DFT results

* self-trapped holes (a peroxide at charge +2) in amorphous In-Ga-Zn oxide (In:Ga:Zn = 3:2:1), on atoms within a few Å of an O site at the top of the valence band, originally bonded to Ga at 1.96 Å, Zn at 1.97 Å, Zn at 2.04 Å, In at 2.32 Å: HISS (remark: a learned potential made the glass; not checked against measurements, and a related check on crystals missed; a single hole may be bound too weakly; one site in one model) U_eff -0.53 eV
* interstitial O in a non-crystalline In-Ga-Zn mixed oxide (In:Ga:Zn = 2:1:3 by moles of metal), at a site where it rests at charge 0 as a peroxide ion, with O bonded to Zn at 1.99 Å, Zn at 2.01 Å, Zn at 2.41 Å, and O bonded to Zn at 2.05 Å, Zn at 2.18 Å, In at 2.27 Å: DD-PBE0 (remark: a learned potential made the glass; not checked against measurements, and a related check on crystals missed; a single hole may be bound too weakly; one site in one model; includes a lasting rearrangement of the glass) U_eff -0.56 eV
* N on O's site in amorphous In-Ga oxide (In:Ga = 1:2), at an O site originally bonded to Ga at 1.89 Å, Ga at 2.10 Å, In at 2.21 Å, In at 2.24 Å: HSE06 (relaxed in HSE06) (remark: a learned potential made the glass; not checked against measurements, and a related check on crystals missed; one site in one model) U_eff -0.55 eV
* interstitial O2 molecule in InGaZnO4 (amorphous, low density, 5.24 g/cm³), averaged over sites bordering voids: DFT (r2SCAN) (remark: a learned potential made the glass; not checked against measurements, and a related check on crystals missed) U_eff -0.07 eV
* an O vacancy near the interface of amorphous Hf0.5Zr0.5O2 on amorphous SiO2, 0.3 Å into the amorphous Hf0.5Zr0.5O2 from interface 1, at a site bonded to 1 Si + 1 Zr: TASK (remark: one site in one model; a lower structure may be missing; the same calculation in HSE06 missed its lab check) defect effective U parameter centered on charge state +1 -1.95 eV
* oxygen vacancy near the Si4O5N2/Si(001) interface, at a depth of 2.7 Å in amorphous Si4O5N2 from interface 2, 2-fold coordinated by Si: DFT (r2SCAN) (remark: one site in one model; a lower state of another sort isn't counted; the same calculation in HSE06 missed its lab check) defect effective U parameter centered on charge state +1 -0.05 eV
* interstitial carbon near the interfaces of SiO2 on the polar basal faces of 4H-SiC, 0.6 Å into the amorphous SiO2 from interface 2, the C face, (000-1), of 4H-SiC against SiO2, bonded to 1 C + 2 O at charge +2, bonded to 1 C + 1 H + 1 O + 1 Si at charge -2: HISS (remark: one site in one model; includes a wider rearrangement of the stack; the defect moves or rebonds away from this site; the same calculation in HSE06 missed its lab check) defect effective U parameter centered on charge state -1 0.05 eV
* N vacancy near the Si3N4/polar-Al0.25Ga0.75N interfaces, 2.3 Å inside the a-Si3N4 layer, measured from interface 2 with the N-face (000-1) of Al0.25Ga0.75N, site bonded to 3 Si atoms: TASK (remark: one site in one model; the defect moves or rebonds away from this site; not converged with the cell's size; the same calculation in HSE06 missed its lab check) defect effective U parameter centered on charge state -2 -1.32 eV
* V_O near the interface of SiO2 and Si3N4, with SiO2 on top, at a depth of 2.6 Å in amorphous SiO2 from interface 2, 2-fold coordinated by Si: TASK (remark: one site in one model; not converged with the cell's size; the same calculation in HSE06 missed its lab check) defect effective U parameter centered on charge state +1 -1.09 eV
* an N dangling bond (backed by two Si) near the interface of Si3N4 on Si(111), 0.8 Å into the amorphous Si3N4 from interface 1: hybrid DFT (HSE06) (remark: one site in one model; a nearby site is lower; a lower state of another sort isn't counted; this method missed its lab check) defect effective U parameter centered on charge state 0 1.08 eV
* O-site N in amorphous In-Ga mixed oxide ([In]:[Ga] = 1:1), at the oxygen site whose three bonds to gallium measured 1.85, 1.88 and 2.04 Å before defect formation: HSE06 (relaxed in HSE06) (remark: a learned potential made the glass; not checked against measurements, and a related check on crystals missed; one site in one model) U_eff -0.63 eV
* N_O in amorphous In-Ga-Zn-O (In:Ga:Zn = 10:1:1), at the oxygen site whose three bonds to indium measured 2.09, 2.15 and 2.18 Å before defect formation: hybrid DFT (HSE06) (remark: a learned potential made the glass; not checked against measurements, and a related check on crystals missed; a single hole may be bound too weakly; one site in one model) U_eff 0.35 eV